{"formula": "TiB2", "sg": "P6/mmm", "case": "Fe on B's site", "xc": "PBEsol on r²SCAN geometries", "magnetic moment on the Fe atom [μ_B]": 0}
{"formula": "alpha-cristobalite SiO2 (101) surface carrying 4.9 × 10¹⁴ single silanols/cm²", "case": "band of the scissor of CH2 bonded to C and N (mixed with the antisymmetric deformation of CH3 bonded to C; 2 modes per cell) at the reacting site after the step O-H* + SiMe3(NEt2) → O-SiMe2(NEt2)* + CH4, 1.6 nm² supercell", "xc": "PBEsol", "remark": "not checked against measurements; the product may have lower forms", "IR band intensity per simulation cell (electric field along the surface normal) [km/mol]": 1.5}
{"formula": "wurtzite AlN", "sg": "P63mc", "case": "Zr on Al's site next to interstitial N, charge -1, spin 1/2, about C1 symmetry, nucleus: Zr with 5 N at 2.04 to 2.13 Å, part of the defect, 2.04 Å from the atom with the most spin", "xc": "HSE06", "remark": "this charge is never the stable one; the isotropic part is numerically unsure by about 3 MHz; the isotropic part lacks core polarization", "zirconium-91 principal hyperfine coupling (smallest in magnitude) [MHz]": 18.5, "⁹¹Zr principal hyperfine coupling constant of intermediate magnitude [MHz]": 18.7, "⁹¹Zr principal hyperfine coupling constant of largest magnitude [MHz]": 22.8}
{"formula": "HCl-covered Si(111):H (one H atop each top-layer Si atom, 1.7 adsorbed HCl per nm²)", "case": "surface unit cell of 1.15 nm²", "xc": "r²SCAN+rVV10", "remark": "a rebuilt layer, which a real surface needn't reach; this method missed its lab check on level shifts", "Ev of the slab's upper half relative to E_vac [eV]": -5.23, "lowest unoccupied state in the upper half of the slab, referenced to the vacuum level [eV]": -3.86}
{"formula": "bare Cu(111) surface", "case": "O atom (bonded to C and Si; one of 3 alike) of intact adsorbed Si(OEt)4, adsorbed at an areal density of 0.67/nm²", "xc": "r²SCAN on r²SCAN+rVV10 geometries", "ground-state QTAIM charge of O [e]": -1.39, "QTAIM charge of O in the presence of the core hole, including the hole's charge [e]": -0.82, "Bader electrons gained by the adsorbate upon core-hole creation (overestimates the charge transfer)": 0.30, "range (max − min) of O 1s shifts over like atoms in the initial-state approximation [eV]": 0.15}
{"formula": "HfN (100) surface, bare before adsorption, with 7.4 × 10¹⁴ F atoms/cm² adsorbed", "case": "surface unit cell of 0.81 nm²", "xc": "r²SCAN+rVV10", "remark": "r2SCAN+rVV10's magnetism here may be an artefact", "avg. Bader partial charge prior to modification, surface Hf binding 1 added F [e]": 2.04, "average Bader charge on surface Hf atoms with 1 added F, after surface modification [e]": 2.40, "mean Hf–N back-bond length before modification, for back bonds that stay intact, surface Hf bonded to 1 of the added F [Å]": 2.238, "dbb(Hf–N), mean over intact back bonds, after modification, surface Hf bonded to 1 added F [Å]": 2.298}
{"formula": "Rh interstitial in a-SnO2", "case": "charge state +3, EF at midgap, averaged over the lowest-energy site of each cell", "xc": "HSE06 on r²SCAN geometries", "remark": "not checked against measurements; a learned potential made the glass; charge or spin leaves the guest in some cells; an electronic state is unsure; this method may prefer other sites", "insertion energy relative to an isolated Rh atom [eV]": -7.21}
{"formula": "Zn at the coincidence interface of Ir(111) with N-terminated TiN(111)", "case": "one solute atom per 1.02 nm², matched at 16:13 surface cells, rotated by 13.9°, TiN strained by 0.8% and 0.8%", "xc": "PBEsol", "remark": "not checked against measurements; an idealized interface, with no sites tried inside the TiN", "energy change on moving the solute from a substitutional site in bulk Ir to the most stable segregation site [eV]": -1.15}
{"formula": "Si3Ge:Ga (P-4m2, [Ga] = 1.9×10²⁰ cm⁻³, 0.521% of Si sites)", "case": "long-range-ordered alloy, q = 0 dopant with periodic images, nearest neighbors 2 Si and 2 Ge, r2SCAN lattice of the undoped host, site point group mm2, no SOC", "xc": "r2SCAN", "remark": "the same calculation in HSE06 missed its lab check; another form is close in energy, and other methods may prefer it", "optical effective mass m*_opt (undoped host, rigid bands, same hole concentration) [m0]": 0.315, "rigid-band unscreened plasma energy of the pristine host at equal hole density [eV]": 0.908}
{"formula": "amorphous phase of In-Ga-Zn-O with 3:2:1 cation stoichiometry", "case": "Ga atom (bonded to 4 O; 3.42 Å from the defect) at an O vacancy holding one H (charge +1; as H on metal; the missing O was bonded to 1 In, 2 Ga and 1 Zn; nearest metals Ga at 1.8 Å, In at 2.0 Å, Ga at 2.6 Å, Zn at 3.1 Å and Ga at 3.2 Å)", "xc": "r2SCAN", "remark": "not checked against measurements; a learned potential made the glass; without the cell's charged background, about 0.2 eV higher per unit of positive charge; with the core hole its sign may differ", "Ga 1s binding energy shift in the initial-state approximation, relative to the Ga mean in the pristine film [eV]": -0.01, "Ga 1s BE shift (initial state only, same atom, defective minus pristine) [eV]": 0.08}
{"formula": "rutile TiO2", "sg": "No. 136", "case": "Mg replacing Ti complexed with Mg replacing Ti, charge -1, spin 1/2, about C1 symmetry, nucleus: O with 3 Ti at 1.91 to 2.05 Å, 2.94 Å from the atom with the most spin", "xc": "HSE06", "remark": "this charge is never the stable one", "¹⁷O A_iso [MHz]": -3.48, "A_dip(¹⁷O) (A∥ = A_iso + 2A_dip) [MHz]": -4.48, "nuclear quadrupole coupling constant of ¹⁷O [MHz]": 1.99, "quadrupolar asymmetry parameter ηQ": 0.65, "net unpaired spin inside the atomic Voronoi polyhedron [electrons]": 0.024, "s-orbital spin population in the atom's PAW sphere [electrons]": 0.001}
{"formula": "GaN", "case": "Ge replacing Ga complexed with Mn replacing Ga, net spin moment: 3 μB for charge +2, 4 μB for charge +1", "xc": "HISS + one-dimensional multiphonon theory with HSE06 coupling", "remark": "the pair isn't bound at some charges; such values missed their lab check badly, and real capture can be far faster", "hole trapping cross-section at 300 K, direct multiphonon mechanism, trap charge +1 before capture [cm²]": 8.7e-17}